First-principles data

With r²SCAN, we obtain for CoNbNiPt [Pmmm] a mean atoms-in-molecules (AIM) charge on Nb of 1.40 e, a mean atoms-in-molecules (AIM) charge on Co of -0.08 e, a mean atoms-in-molecules (AIM) charge on Ni of -0.20 e and a mean atoms-in-molecules (AIM) charge on Pt of -1.12 e.
With r²SCAN+U, we obtain for MnO12P4 [P21] a pressure coefficient of the band gap dE_g/dP of 97.0 meV/GPa, a computed bandgap volume deformation potential α_V of -2.56 eV, a d ln M/d ln V of 0.09 and a bulk modulus B of 26.4 GPa.
With r²SCAN+rVV10, we obtain for ClHgO4Tc [C2/m] a volume per atom of 18.8 Å3/atom.
With r²SCAN, we obtain for Ba7Ti2Ta4O21 [R-3m] a valence-band separation E_v1 − E_v2 of 0.04 eV.